Calculated properties

| compound | symmetry | method | remark | result |
|---|---|---|---|---|
| TiVMo | Imma, #74 | DFT (PBE) | doubtful: it includes the strain energy of another functional's geometry | formation energy 0.2 eV/atom |
| Ge4SSeTe2 | Pm | DFT-LDA | - | volume 24 Å³/atom |